TmPt$_2$Si$_2$ (I4/mmm)
functional: r²SCAN
Re ε$_r$ at 633 nm wavelength: -3.6
ε″(633 nm): 13